Calculations on BiSO(100) in I4/mmm (t$_{film}$ = 3.9 Å) with GGA-PBEsol yield an ionization energy of 5.3 eV.

Calculations on a neutral missing N atom (Va$_\text{N}$) in Ta$_4$NbVN$_6$ in P$\bar{6}$ (36-atom supercell) with GGA-PBEsol yield a density of states N(E) averaged over approximately E$_F$ ± 0.4 eV of 0.245 states/eV per atom, a spin polarisation in the vicinity of the Fermi level of 2.53 %, a total magnetization of the cell of 0.413 Bohr magnetons and a largest local magnetic moment (spin contribution) of 0.219 Bohr magnetons.

With WC, we obtain for MgAg$_2$GeTe$_4$(100) in I$\bar{4}$2m (t$_{film}$ = 6.3 Å) (remark: doubtful: it includes the strain energy of another functional's geometry) a surface energy per unit area of 0.3 J/m².

With optB88-vdW, we obtain for neutral antisite S on the W sublattice (S$_\text{W}$) in K$_3$WS$_4$ in I$\bar{4}$3m (32-atom supercell) a density of states N(E) averaged over approximately E$_F$ ± 0.4 eV of 0.395 states/eV per atom.

Calculations on a neutral Pd-on-Sn antisite in Pd6Sn2Te in P-62m (27-atom cell) with vdW-DF-cx yield a density of states N(E) averaged over approximately E$_F$ ± 0.4 eV of 0.385 states/eV per atom.

With r2SCAN+D3(BJ)-ATM, we obtain for double perovskite MgLa$_2$PtO$_6$(010) (t$_{film}$ = 11.3 Å) a calculated smallest valence-to-conduction band gap at the same k-point of 0.815 eV.

Calculations on MgSc$_2$Ni(110) in P4/mmm (t$_{film}$ = 9.0 Å) with DFT-LDA (remark: doubtful: it includes the strain energy of another functional's geometry) yield a surface energy per unit area of 1.3 J/m².

With HSE, we obtain for Ca$_2$ZrO$_4$(010) in Pbam (t$_{film}$ = 4.9 Å) a calculated band gap E$_g$ of 4.5 eV.